Calculations on zinc metastannate (Cm) with DFT (r2SCAN) (remark: doubtful: it includes the strain energy of another functional's geometry) yield a ΔE_f of -1.60 eV per atom. With DFT (LDA), we obtain for orthorhombic zinc silicon nitride (-1% axial strain in the [001] direction) a hole effective mass (harmonic mean over directions) of 1.143 m0, a strain energy E_s of 1.445 meV per atom and a σ (uniaxial, tension positive) of -4.165 GPa. With DFT (r2SCAN), we obtain for a sheet of BiSbSe3 (+4% biaxial strain in its plane) (remark: doubtful) a conduction band minimum below the vacuum level of 5.52 eV. With DFT-PBE, we obtain for Ni2FeGe (P4/mmm) (under biaxial strain of -2% in the (001) plane) (remark: not the ground state) an atomic volume of 11.5 A^3/atom. Calculations on NbAg3S4 (P-43m) with DFT (LDA) yield an elastic stiffness coefficient c44 of 9.89 GPa, a ν_H of 0.301, a longitudinal sound speed in the polycrystalline material of 3.514 km s⁻¹, a polycrystalline shear wave velocity of 1.875 km s⁻¹ and an elastic Debye temperature θ_D of 213.8 K. Calculations on K2BiNbO6 (P4/mmm) with DFT-PBEsol yield an atomic volume of 13.7 A^3/atom. Calculations on ordered Hf0.5Zr0.5 (P-6m2) (under biaxial strain of -1.5% in the (0001) plane) with DFT-PBEsol yield a minimum optical phonon frequency ω_min at the Γ point (imaginary modes negative) of 75.55 cm⁻¹. With SevenNet-0 (machine-learned potential), we obtain for In6P5As (R3) a bulk modulus K of 55 GPa.